DFT results

compound; method; screened Coulomb repulsion μ
A15 NiV3; a calculation of the electrons' pair interaction (RPA screening on LDA's bands); 0.38